Calculations on C4H5BrClN3 [P-1, triclinic] with r2SCAN+rVV10 yield a computed Eg of 2.54 eV.
Calculations on CrRh3 [Pm-3m, cubic] (-2% biaxial strain in the (001) plane) with DFT (r2SCAN) yield an average DOS within approximately ±0.2 eV of the Fermi level of 0.985 states/eV per atom, a Fermi velocity averaged over the Fermi surface of 5.084 10⁵ m/s, a spin polarisation of the electronic states near the Fermi level of 22.51 % and a largest local magnetic moment (spin contribution) of 2.606 μ_B.
With DFT (r2SCAN), we obtain for Sb3Al5PAs7 [Pm, monoclinic] an average volume per atom of 25.2 A^3/atom.
With HSE06+D3, we obtain for C16H4Cl4N4 [P-1, triclinic] (at 0.5 GPa) a unit-cell edge length a of 5.768 Å, a lattice constant b of 6.142 Å, a c-axis length of 10.39 Å, a density of 1.856 g/cc, an average nearest-neighbor distance of 1.313 Å and a minimum distance from Cl to its nearest neighbors of 1.703 Å.